Computed values

amorphous InGaZnO4 generated with a cooling rate of 270 K/ps, Ga atom (bonded to 4 O; 3.62 Å from the defect) at an O vacancy holding one H (charge -1; as H on metal; the missing O was bonded to 2 In and 1 Ga; nearest metals Zn at 1.7 Å, In at 2.0 Å, In at 2.5 Å, Zn at 3.0 Å and Ga at 3.5 Å) by r2SCAN (remark: such values missed their lab check; a learned potential made the glass; it may ionize in a larger cell; metals trap two of the electrons, and in HSE06 such forms are almost never as stable as charge +1; the sign means little, as η is near 1) => ⁷¹Ga C_Q -17.4 MHz, asymmetry parameter η of the electric field gradient tensor 0.94
amorphous Ga2O3, Ga atom (bonded to 5 O; 3.31 Å from the defect) at interstitial H (charge +1; as a hydroxyl; nearest metals Ga at 2.4 Å, Ga at 2.5 Å, Ga at 3.0 Å, Ga at 3.3 Å and Ga at 3.4 Å) by LAK on r2SCAN geometries (remark: such values missed their lab check; a learned potential made the glass) => ⁷¹Ga C_Q 17.5 MHz
amorphous In-Ga-Zn oxide (In:Ga:Zn = 4:2:3), Ga atom (bonded to 4 O at 1.81 to 1.89 Å), defect-free, quenched sample 4 by r2SCAN (remark: such values missed their lab check; a learned potential made the glass) => ⁷¹Ga C_Q -18.8 MHz, asymmetry parameter η of the electric field gradient tensor 0.71